Computed values

RuCuO$_{3}$ [Im$\bar{3}$, no. 204]; r2SCAN; Cu–O nearest-neighbor distance 1.90 Å; Ru–O nearest-neighbor distance 1.98 Å
CsSbSO$_{4}$F$_{2}$ [Pna2$_{1}$, no. 33]; r2SCAN; S–O nearest-neighbor distance 1.45 Å; Sb–F nearest-neighbor distance 1.93 Å; Cs–F nearest-neighbor distance 3.03 Å
Hf$_{2}$GeSi [Amm2, no. 38]; r2SCAN; Ge–Si nearest-neighbor distance 2.51 Å; Hf–Si nearest-neighbor distance 2.67 Å; Hf–Ge nearest-neighbor distance 2.71 Å
BiYS$_{3}$ [P2$_{1}$/m, no. 11]; r2SCAN+rVV10; Bi–S nearest-neighbor distance 2.61 Å; Y–S nearest-neighbor distance 2.70 Å